Computed values

compound	space group	system	method	ionization potential [eV]
tantalum niobium tungsten oxide (TaNbW2O8)	Cmm2	(010) surface, slab thickness = 3.5 Å	r²SCAN	5.11
Al3NAs2	I-4m2	(100) surface, slab thickness = 3.8 Å	revTPSS	4.96